Computed values

| Compound | Space group | Case | Method | Remark | Result |
|---|---|---|---|---|---|
| Nb2S2TeSe | R3m | +0.75% biaxial strain in the (0001) plane | PBE+D3(BJ) | doubtful | energy difference ΔE with respect to the unstrained lattice 1.191 meV/atom |
| Ge3Sn | P21/m | +1.6% biaxial strain in the (001) plane | GFN1-xTB (tight binding) | - | energy difference ΔE with respect to the unstrained lattice 4.207 meV/atom; mean in-plane normal stress in the tension-positive convention 1.603 GPa |